Q: What does r2SCAN meta-GGA give for Nb3AuGa (space group P213)?
A: The gallium 4p occupation number per atom is 2.5 and the gallium 4p band centre (filled states only, Fermi level at zero) is -3.43 eV.

Task: estimate the r2SCAN+U result for FeLi2GeO4 (space group Pmn2_1).
Answer: oxygen 2p occupation number per atom 5.2 and occupied O 2p band center relative to the valence band maximum -3.86 eV

Q: What does r2SCAN+rVV10 give for C16H13Cl2FN2OS (space group P-1)?
A: The nitrogen 2p occupation number per atom is 3.3, the occupied N 2p band center relative to the valence band maximum is -5.20 eV, the sulfur 3p occupation number per atom is 3.8, the occupied S 3p band center relative to the valence band maximum is -3.23 eV, the chlorine 3p occupation number per atom is 5.0 and the occupied Cl 3p band center relative to the valence band maximum is -3.84 eV.

Q: What does r2SCAN+rVV10 give for C6H13NO2 (space group P1)?
A: The nitrogen 2p occupation number per atom is 3.9 and the occupied N 2p band center relative to the valence band maximum is -6.69 eV.

Q: What does r2SCAN+rVV10 give for C26H26S2 (space group P-1)?
A: The carbon 2p occupation number per atom is 3.1, the hydrogen 1s occupation number per atom is 0.7, the occupied H 1s band center relative to the valence band maximum is -5.80 eV, the sulfur 3p occupation number per atom is 4.0 and the occupied S 3p band center relative to the valence band maximum is -3.92 eV.

Task: estimate the r2SCAN meta-GGA result for Pd2MgSc (space group P4/mmm).
Answer: scandium 3d occupation number per atom 1.8, scandium 3d band centre (filled states only, Fermi level at zero) -2.57 eV, palladium 4d occupation number per atom 9.4 and palladium 4d band centre (filled states only, Fermi level at zero) -3.51 eV

Q: What does r2SCAN+rVV10 give for Rb4FrI5 (space group R-3m)?
A: The rubidium 4p occupation number per atom is 6.0, the occupied Rb 4p band center relative to the valence band maximum is -9.38 eV, the iodine 5p occupation number per atom is 5.7 and the occupied I 5p band center relative to the valence band maximum is -0.43 eV.

Task: estimate the r2SCAN meta-GGA result for Mg4Ir2InSn (space group P-6m2).
Answer: tin 5s occupation number per atom 1.6, tin 5s band centre (filled states only, Fermi level at zero) -8.03 eV, tin 5p occupation number per atom 3.3 and tin 5p band centre (filled states only, Fermi level at zero) -3.41 eV